Computed values

Crystal; Symmetry; System; Method; Result
BiAs; Fm-3m; -; r2SCAN+rVV10; incompressibility 72 GPa
rubidium zinc antimonide RbZn2Sb2; #164; (0001) slab; r²SCAN; WF 1.22 eV
indium oxide InO; #139; temperature: 900, bands: hse06, carriers: electrons, doping: 19; strained cells' levels (r2SCAN, without spin-orbit coupling); deformation potential constant E1 for electrons 6.7 eV
sodium lithium silver antimonide NaLi3Ag2Sb2; #115; -; r²SCAN; formation energy per atom -0.47 eV per atom
CdTiMoO6; P3; -; r2SCANh; atomic volume 12.0 Å³ per atom
Sm4Ti3O12; R-3; temperature: 300; Boltzmann equation in the hybrid HSE06; "average lattice thermal conductivity at 300 K (HSE06) 1.66 W/m-K; LTC in the most thermally resistive direction at 300 K from the phonon Boltzmann equation at the HSE06 level 1.48 W/m-K; max-to-min anisotropy ratio of the phonon thermal conductivity at 300 K from HSE06 BTE calculations 1.17; mode-averaged phonon linewidth normalized by frequency at 300 K with the HSE06 hybrid functional 6.6 %; coherence (tunnelling) conductivity normalised to total κL at 300 K (HSE06 + BTE) 49.93 %"
K4TaNb3O8F8; #13; -; r2SCANh; "electronic dielectric constant 3.03; lowest zone-centre optical mode frequency 29 cm-1; maximum zone-center phonon frequency with LO-TO splitting 908 cm-1"
FeNiB2; Pmc21; -; r²SCAN; magnetization M 0.00 μ_B/atom
AlTe; P63/mmc; temperature: 300, bands: hse06, carriers: electrons, doping: 19; AMSET (r2SCAN's bands fitted to HSE06's, with spin-orbit coupling); "thermoelectric power from AMSET for 10¹⁹ electrons/cm³ at 300 K -370 μV/K; AMSET power factor at 300 K and optimal electron doping 58.7 μW/(cm K²); (S²σ)_max along the best-performing axis (n-type, T = 300 K, AMSET) 65.7 μW/(cm K²); best-to-worst-axis S²σ ratio at 300 K from AMSET, at the electron concentration that maximizes the best-axis S²σ 1.5; ZT at optimal n-type doping (T = 300 K, assumed κL) 1.01"
cesium tin chloride CsSn2Cl6; #225; -; r2SCAN+rVV10; formation energy per atom -1.44 eV per atom
cubic BaSnO3; Pm-3m; temperature: 300, grain: 20, mass of: O, mass: 4.0; Boltzmann equation in the hybrid HSE06, with O's mass set to 4; direction-averaged κL (20 nm grains, 300 K, HSE06 phonon BTE, one element's mass modified) 6.71 W/m-K
La4O3N; Pm-3m; (100) surface; r²SCAN; surface formation energy 0.87 J/m²
lanthanum vanadium oxide LaV3O9; #11; (010) slab; r²SCAN; surface formation energy 0.53 J/m²
magnesium tin oxide MgSn2O3; #62; -; r²SCAN; "density ρ 5.47 g/cm3; formation energy ΔEcp relative to the most competing phases 98 meV per atom; cohesive energy (E_coh) 4.60 eV per atom"
sodium gallium fluoride Na3GaF6; #206; -; HSE06; atomic volume 13.3 Å³ per atom
calcium lanthanum oxide CaLa4O6; #12; -; r2SCAN, for the best-conducting or the mean polarisation; lowest plasmon energy (best-conducting or mean polarization) 2.03 eV